DFT results

Task: estimate the r²SCAN result for Ca6ZrS8 [Fm-3m].
Answer: mean Ca Bader volume 13.3 Å^3, mean Zr Bader volume 12.5 Å^3 and mean S Bader volume 33.3 Å^3

Task: estimate the r²SCAN result for YAg6Al4 [P-6m2].
Answer: unscreened Drude plasma frequency ħω_p 5.39 eV, lowest unscreened intraband plasma energy over electric-field directions 5.05 eV, energy of the lowest plasmon mode 11.03 eV, plasmonic figure of merit −ε′/ε″ at 633 nm 0.36, solar energy absorption of an opaque layer 33 % and luminous transmittance of a 10 nm thick film 25 %